First-principles data

Calculations on polar orthorhombic (Pca21) Hf0.5Zr0.5O2 (clamped to the polar phase's (001) plane at +1% biaxial strain, in its own lowest orientation, one quasi-random Hf16Zr16O64 cell) with DFT-PBEsol (remark: not checked against measurements) yield an energy relative to the polar Pca21 film of -4.2 meV per formula unit.
Calculations on a single Os adatom at an A step (with a square microfacet) of Os(0001) with r2SCAN+rVV10 (remark: this method missed its lab check on metal adatoms) yield an adsorption energy at the step's foot, from the free atom (negative if bound) of -8.224 eV.
With ωB97M-V//ωB97X-D3(BJ), we obtain for the gas-phase dissociation Te(NH2)(NEtMe)⁻ → Te(NEtMe)⁻ + NH2 (remark: not checked against measurements) a dissociation energy at 0 K of 0.86 eV.
Calculations on an O atom (bonded to 2 In, 1 Ga and 1 Zn; to 1 In, 1 Ga and 1 Zn without the defect; 2.95 Å from the defect) at an O vacancy holding one H (charge -1; as H on metal; the missing O was bonded to 1 In, 1 Ga and 2 Zn; nearest metals In at 1.8 Å, Zn at 2.0 Å, Zn at 2.3 Å, Ga at 2.7 Å and Ga at 3.5 Å) in amorphous oxide with a metal composition of In:Ga:Zn = 2:1:1 with DFT-r2SCAN (remark: such values missed their lab check; a learned potential made the glass; it may ionize in a larger cell; metals trap two of the electrons, and in HSE06 such forms are almost never as stable as charge +1) yield a quadrupole coupling C_Q of ¹⁷O of 2.87 MHz and a field-gradient asymmetry η of 0.54.
With DFT-HSE06, we obtain for a Mn_Si center in beta-Si3N4 (remark: less sure for a partly filled d or f shell; the host's gap may be too narrow; this method missed its lab check) a transition level above valence band (+1/0) of 0.62 eV, a transition level below conduction band (+1/0) of 5.14 eV, a transition level above valence band (0/-1) of 1.50 eV, a transition level below conduction band (0/-1) of 4.27 eV, a transition level above valence band (-1/-2) of 2.89 eV and a transition level below conduction band (-1/-2) of 2.88 eV.
With RPBE//r2SCAN+rVV10, we obtain for the reaction O-Ga(NMe2)2* + H2O → O-Ga(NMe2)(OH)* + HNMe2 (co-reactant's ligand exchange; following O-H* + Ga(NMe2)3 → O-Ga(NMe2)2* + HNMe2; the grafted Ga is bonded to one O and one OH of the surface) on OH-terminated amorphous InGaZnO4 (6.9 OH/nm²) (A = 1.16 nm² per surface cell) (remark: not checked against measurements; one patch of a glass that a learned potential made) an adsorption energy before reaction (negative if bound) of -0.22 eV, a reaction energy (from the separated reactants to the separated products) of -0.82 eV, a reaction energy (from the separated reactants to the adsorbed products, before desorption) of -0.05 eV and a desorption energy of the gaseous product of -0.77 eV.
With transition-state theory on r2SCAN on r2SCAN+rVV10 geometries, we obtain for one HCl molecule in a-Si:H supercell of composition H12Si108 (hydrogen atomic fraction 10%) (remark: not checked against measurements; a learned potential made the glass; for the intact gas, which may also react with the glass; may be too low, as a cell with no path isn't counted; uncertain by an order of magnitude or more; a real film may be far more permeable) a log10 of the permeability in mol/(m s Pa) (dilute gas, 25 °C, median over 2 cells) of -61.4, a log10 of the permeability in mol/(m s Pa) (dilute gas, 200 °C, median over 2 cells) of -44.5 and a log10 of the permeability in mol/(m s Pa) (dilute gas, 400 °C, median over 2 cells) of -35.9.
Calculations on the gas-phase reaction Al(CH3CH(CH3)O)(CH3)2 + cyclo[OSiH2OSiH2] → Al(OSiH2OSiH2OCH(CH3)2)(CH3)2 (second reactant: a molecular model of a siloxane ring of two Si; surface modeled: silica) with ωB97X-D3(BJ) (remark: the new group bends back onto the metal, which a surface may not allow; the bond is only partly broken in the product) yield a reaction entropy at 298 K and 1 bar of -189.9 J/(mol K) and a zero-point contribution to the reaction enthalpy of 9.4 kJ/mol.
Calculations on one H2O molecule in phosphosilicate glass (P/Si molar ratio 0.125, simulated as Si32P4O74) (at the bottleneck of one simulation cell, within a ring of 8 Si and 8 O, centered 1.46 Å from the nearest atom of the unperturbed glass, shortest contact H···O 1.56 Å) with r2SCAN+rVV10 (remark: not checked against measurements; the glass is a bond-switching model; a lower path may be missing) yield a barrier to permeation (highest point of the easiest path through the glass, relative to the free gas) of 0.14 eV, a barrier to diffusion (highest point of the easiest path through the glass, relative to the lowest site) of 0.77 eV and a zero-point correction to the barrier to permeation of 0.14 eV.
Calculations on F_i diffusion in cubic TaC (Fm-3m) (at the energy minimum F displaces one C atom and sits on its lattice site) with r2SCAN + harmonic transition-state theory (remark: not checked against measurements; one saddle of the network is mostly a move of host atoms, with an assumed prefactor; most of the impurity would be trapped at vacancies, so a measured diffusivity would be lower) yield a log10 of the diffusivity in m²/s (100 °C) of -24.6, a log10 of the diffusivity in m²/s (400 °C) of -17.2, a log10 of the diffusivity in m²/s (800 °C) of -13.8, an activation energy of diffusion (Arrhenius slope at 400 °C) of 1.22 eV and a log10 of the diffusion prefactor D0 in m²/s (400 °C) of -8.1.
With r2SCAN+rVV10, we obtain for the etch step (*O)(*Si)(*SiH)SiH + HCl(g) → (*Si)(*SiH)SiHCl + *OH (HCl breaking the Si-O back bond; O inserted in one of its back bonds) on (100) silicon with a 2×1 dimer reconstruction and every dimer atom singly H-terminated (simulation cell of 1.18 nm²) (remark: this method missed its lab check on barriers) an activation barrier (from the adsorbed state) of 1.00 eV, a transition-state energy (relative to the separated reactants) of 0.70 eV, a reverse barrier of 0.18 eV and an overall barrier (largest rise from any state to a later one) of 1.00 eV.
Calculations on bilayer SnS2 in antiparallel alignment as it slides from the AbC AcB to the AbC BaC configuration (P = 1 GPa along the layer normal, ABC notation starting at the bottom, uppercase for anion sites) with HSE06-D3(BJ) on r2SCAN+rVV10 geometries (remark: not checked against measurements) yield a change in the electrostatic potential step (vacuum above minus below) of -23.3 mV and a switchable 2D polarization (half the magnitude of the change in the vertical dipole per area) of 0.103 pC/m.